GaPrO<sub>3</sub> (space group Pnma) by DD-r²SCANH (remark: 4f levels left out) => difference between the lowest direct and fundamental band gaps (E<sub>dir</sub> − E<sub>g</sub>) in DD-r2SCANH 0.04 eV